Calculated properties

Formula	Case	Theory	Remark	Energy relative to AbBcBbA BaAcAaB stacking [meV per unit cell]	Interlayer spacing between the facing atomic planes [Å]
a bilayer of WSiGeN4 (N-Ge-N-W-N-Si-N from the bottom) on WSiGeN4 (N-Si-N-W-N-Ge-N from the bottom) midway between AbBcBbA BaAcAaB and AbBcBbA CbBaBbC stacking	sites lettered from the bottom, anions in capitals	rev-vdW-DF2	not checked against measurements	27.80	2.998